First-principles data

At the GGA-PBEsol level, Cu3Ge (copper germanide) (P-6m2) shows a lattice constant a of 2.693 Å and a lattice constant c of 8.191 Å.
According to GGA-PBEsol, Al3 As6 Ga2 In1 (P3m1) has a lattice constant a of 4.054 Å and a lattice constant c of 20.04 Å.
According to GGA-PBEsol, Ge3 Ni3 Pd1 Si1 (Pm) (remark: doubtful: the k-mesh, or the interpolation on it, may be too coarse) has a lattice constant a of 5.332 Å and a lattice constant b of 3.468 Å.
According to PBE+D3(BJ), P_{Se} in HfSe2 (hafnium diselenide) (P-3m1) (under -1% of biaxial strain in the (0001) plane, 5.56% P) has a lattice constant a of 3.678 Å, a lattice constant c of 6.071 Å, a mean distance from the doped site to its 3 nearest neighbours of 2.528 Å and a change in volume per atom of -0.299 %.